rhombohedral AuSn2Te (space group R-3m) by r²SCAN+rVV10 → ρλ figure of merit along the worst transport axis 11.2 ×10⁻¹⁶ Ω m²
tetragonal ZrMnGe2 (space group P4/nmm) by DFT-r2SCAN → first-neighbor distance r(Mn–Ge) 2.56 Å, nearest-neighbour Ge–Ge distance 2.71 Å, first-neighbor distance r(Zr–Ge) 2.83 Å
monoclinic PtTeSe4 (space group C2/m) by r²SCAN+rVV10 → elastic constant C46 -0.9 GPa
tetragonal Y2MgPt4Ga3 (space group P-4m2) by DFT-r2SCAN (remark: metallic, and in good metals electrons carry most of the heat) → B/G 3.39, longitudinal wave velocity 4.15 km s⁻¹, sound velocity vT (shear mode) 1.91 km s⁻¹, average speed of sound 2.15 km s⁻¹, Debye temperature θD 242 K, minimum lattice thermal conductivity 0.63 W/mK
tetragonal Ru2InSn (space group P4/mmm) by DFT-r2SCAN → unscreened intraband plasma energy 5.75 eV, minimum unscreened plasma energy over polarizations 5.68 eV, lowest plasmon energy ħω_pl 16.53 eV, opaque-surface solar absorptance α_sol 48 %, visible light transmittance of a 10 nm film 26 %, hyperbolic spectral bandwidth Δ(ħω) 0.00 eV
orthorhombic SrIr2Al10 (space group Cmcm) by DFT-r2SCAN → ρλ figure of merit along the worst transport axis 45.7 ×10⁻¹⁶ Ω m²
VMoRu2 (space group P4/mmm) by DFT-r2SCAN → ε″ (interband, 0.5 eV) 53, ε″ (interband, 0.75 eV) 50, ε″ (interband, 1 eV) 58, ε″ (interband, 1.25 eV) 77, ε″ (interband, 1.5 eV) 56, ε″ (interband, 2 eV) 40
orthorhombic ScMoB4 (space group Immm) by DFT-r2SCAN → ε″ (interband, 3 eV) 12, ε″ (interband, 5 eV) 9.9
orthorhombic Ca2HfO4 (space group Pbca) by DFT-r2SCAN → electric field gradient Vzz at Ca 2.27 ×10²¹ V/m², EFG asymmetry parameter η at the Ca site 0.14, absolute value of the nuclear quadrupole coupling constant of calcium 2.24 MHz, frequency of the uppermost Ca NQR line 0.479 MHz, electric field gradient Vzz at Hf -13.6 ×10²¹ V/m², EFG asymmetry parameter η at the Hf site 0.40
hexagonal TmZn5 (space group P6_3/mmc) by DFT-r2SCAN → ⟨q_Bader⟩(Tm) 1.54 e, ⟨q_Bader⟩(Zn) -0.31 e
trigonal Cs3RbMn2Cl8 (space group P-3m1) by r²SCAN+U+rVV10 → me* (DOS) 0.52 m_e, effective conduction band density of states (300 K) 9.3e+18 cm^-3, energy separation to the next conduction band of the same spin 0.48 eV, mh* 11 m_e, density of states effective mass of holes 13 m_e, effective density of states at the valence band edge at 300 K 1.2e+21 cm^-3
rhombohedral SnSb2Te4 (space group R-3m) by HSE06 with spin–orbit coupling → minimum electron effective mass m*e,min over all directions 0.065 m_e, conduction-band effective mass along the heaviest axis 0.66 m_e, me* (DOS) 0.10 m_e, effective conduction band density of states (300 K) 8e+17 cm^-3, mh* 0.088 m_e, hole effective mass along the lightest direction 0.065 m_e
monoclinic Y4GaSe2S (space group P2/m) by DFT-r2SCAN → ⟨q_Bader⟩(Y) 1.71 e, ⟨q_Bader⟩(Ga) -2.13 e, ⟨q_Bader⟩(Se) -1.54 e, ⟨q_Bader⟩(S) -1.64 e
monoclinic KPrSiSe4 (space group P2_1) by r²SCAN+rVV10 → effective mass of electrons 1.20 m_e
Y5Sc (space group Cm) by DFT-r2SCAN → magnetic moment at the Sc site 0.57 μB
rhombohedral ScCrN2 (space group R-3m) by DFT-r2SCAN → ⟨q_Bader⟩(Sc) 1.86 e, ⟨q_Bader⟩(Cr) 1.59 e, ⟨q_Bader⟩(N) -1.73 e
trigonal Zr2Ni3CuIn2 (space group P3m1) by DFT-r2SCAN (remark: metallic, and in good metals electrons carry most of the heat) → B/G 2.49, longitudinal wave velocity 5.11 km s⁻¹, sound velocity vT (shear mode) 2.62 km s⁻¹, average speed of sound 2.93 km s⁻¹, Debye temperature θD 345 K, minimum lattice thermal conductivity 0.90 W/mK
orthorhombic Sc2ZrPdCu2Al3 (space group Amm2) by DFT-r2SCAN → ε″ (interband, 3 eV) 11, ε″ (interband, 5 eV) 10
cubic Mn3S4 (space group Fd-3m) by DFT-r2SCAN → net spin moment 1.1 μB/atom
KSnBrF2 (space group P21/m) by r²SCAN+rVV10 → occupation n_4p per Br atom 5.6, bromine 4p band centre (filled states only, valence band top at zero) -1.29 eV, occupation n_2p per F atom 5.6, fluorine 2p band centre (filled states only, valence band top at zero) -4.27 eV
tetragonal Sr2Ni4Sn3Ge (space group P-4m2) by DFT-r2SCAN → crystallographic density Dx 6.98 g/cm3
monoclinic Fe6OF11 (space group Cm) by r²SCAN+U → Bader volume averaged over Fe sites 9.4 Å3, Bader volume averaged over O sites 14.4 Å3, Bader volume averaged over F sites 13.2 Å3
orthorhombic Y4Au3Zn (space group Pmm2) by DFT-r2SCAN → formation energy from the elements -0.8 eV atom⁻¹
hexagonal HfRuAl (space group P-62m) by DFT-r2SCAN → real relative permittivity (n² − k²) at 633 nm 10, imaginary part of the dielectric function at 633 nm 17
triclinic Rh(SO4)F (space group P-1) by DFT-r2SCAN → occupation n_4d per Rh atom 7.2, rhodium 4d band centre (filled states only, valence band top at zero) -2.18 eV, occupation n_3p per S atom 1.2, sulfur 3p band centre (filled states only, valence band top at zero) -7.75 eV, occupation n_2p per O atom 4.8, oxygen 2p band centre (filled states only, valence band top at zero) -4.59 eV
monoclinic NaYSiS4 (space group P2_1) by r²SCAN shifted to the HSE06 gap → refractive index extrapolated to infinite wavelength 2.19, electronic contribution to the dielectric constant 4.78, optical constant n at 589 nm 2.27, static electronic birefringence 0.086, double refraction for 589 nm light 0.102, V-number 20
orthorhombic PbO (space group Pnma) by r²SCAN+rVV10 → effective mass of electrons 0.32 m_e
tetragonal Na4ZrMo4O16 (space group I4_1/a) by DFT-r2SCAN → elastic constant C11 87.0 GPa, elastic constant C12 35.0 GPa, elastic constant C13 42.1 GPa, elastic constant C33 75.7 GPa, elastic constant C44 22.5 GPa, elastic constant C66 21.8 GPa
monoclinic K2CeYS4 (space group P2/m) by r²SCAN+rVV10 → Js 0.054 T
monoclinic Sr2In2Bi3 (space group C2/m) by r²SCAN+rVV10 → density of electronic states at εF 0.19 per eV per atom
orthorhombic La3Zn9Ga2 (space group Immm) by DFT-r2SCAN → hyperbolic spectral bandwidth Δ(ħω) 0.00 eV, absorptive part ε2 of the interband dielectric function averaged from 800 to 2500 nm 50
LaCu2GaAl (space group P4/nmm) by DFT-r2SCAN → occupation n_4s per Ga atom 1.2, band center ε_4s − EF of occupied Ga states -6.19 eV, occupation n_4p per Ga atom 2.3, band center ε_4p − EF of occupied Ga states -2.76 eV, occupation n_3p per Al atom 2.5, band center ε_3p − EF of occupied Al states -2.23 eV